Computed values

β-Si3N4(0001) surface with 6.0 NH2 groups and 6.0 NH groups per nm², etch step (*N)2(*NH)SiH + H2O(g) → (*N)2(*NH)Si(OH) + H2(g) (H2O replacing H), A_cell = 1.50 nm² | RPBE//r2SCAN+rVV10 (remark: not checked against measurements) | binding energy of the reactant to the surface (negative if bound) -0.14 eV | energy of reaction for infinitely separated reactants and products -0.94 eV | reaction energy ΔE_r (free reactants to adsorbed products, desorption excluded) -0.92 eV | desorption energy of the gas-phase product -0.02 eV
H-terminated Si(100)-(2×1), one H per dimer atom, etch step (*Si)2(*SiH)SiH + H2(g) → (*Si)2SiH2 + *SiH2 (H2 breaking the Si-Si dimer bond), 1.18 nm² slab cell | ωB97M-V//r2SCAN+rVV10 (remark: not checked against measurements) | initial-state adsorption energy E_ads (negative values indicate binding) -0.06 eV | E(product) − E(separated reactants) -0.33 eV
GaAs(110), with one OH on each top Ga and one H on each top As, reaction O-H* + MoO2Cl2 → O-MoO2Cl* + HCl (first ligand exchange), 1.35 nm² cell | ωB97M-V//r2SCAN+rVV10 (remark: not checked against measurements) | binding energy before reaction (negative if bound) -1.23 eV | E_rxn (separated products vs. separated reactants) -0.51 eV | energy of the separated products relative to the separated reactants, at the best site found -0.60 eV | E(adsorbed products) − E(separated reactants), before desorption -0.72 eV | desorption energy of the gaseous product 0.21 eV
α-cristobalite SiO2(101) with 4.9 single silanols per nm², etch step (*O)3SiF + CH2F2(g) → (*O)2SiF2 + *OCH2F (CH2F2 breaking the Si-O back bond), 1.63 nm² cell | r2SCAN+rVV10 (remark: not checked against measurements) | initial-state adsorption energy E_ads (negative values indicate binding) -0.39 eV | E(product) − E(separated reactants) 0.18 eV
Si0.5Ge0.5(100)-(2×1):H surface (one H per dimer atom), reaction Si-H* + ZnEt2 → Si-ZnEt* + C2H6 (ligand exchange on a hydrogen-ended surface), in-plane supercell area 1.22 nm² | RPBE//r2SCAN+rVV10 (remark: not checked against measurements; one random arrangement of the alloy) | binding energy before reaction (negative if bound) 0.46 eV | E_rxn (separated products vs. separated reactants) -0.87 eV | E(adsorbed products) − E(separated reactants), before desorption -0.58 eV | desorption energy of the gaseous product -0.29 eV
hydrogen-passivated germanium (110) surface outside the reaction site, reaction PH3(g) → PH2* + H* (dissociative adsorption) at two bonded surface atoms (bare Ge and bare Ge), in-plane supercell area 1.36 nm² | HSE06-D3(BJ)//r2SCAN+rVV10 with a ωB97M-V cluster correction (remark: not checked against measurements) | binding energy before reaction (negative if bound) -0.90 eV | energy of the product relative to the separated reactants -1.73 eV
hydroxylated wurtzite ZnO(0001), with 5.6 bridging OH per nm², reaction O-H* + SiH(NMe2)3 → O-SiH(NMe2)2* + HNMe2 (first ligand exchange), 1.08 nm² cell | r2SCAN+rVV10 (remark: not checked against measurements; the polar slab has an unscreened field) | binding energy before reaction (negative if bound) -1.36 eV | E_rxn (separated products vs. separated reactants) -0.02 eV | energy of the separated products relative to the separated reactants, at the best site found -1.41 eV | E(adsorbed products) − E(separated reactants), before desorption -0.71 eV | desorption energy of the gaseous product 0.69 eV
otherwise H-terminated 4H-SiC(000-1) with bilayer steps, reaction C2H4(g) → C2H4* (addition to dangling bonds; one C atom bonds to each site) at an atom of a step's edge and a top atom bonded to it (bare Si and bare C), in-plane supercell area 2.62 nm² | r2SCAN+rVV10 (remark: not checked against measurements) | binding energy before reaction (negative if bound) -0.36 eV | energy of the product relative to the separated reactants -2.43 eV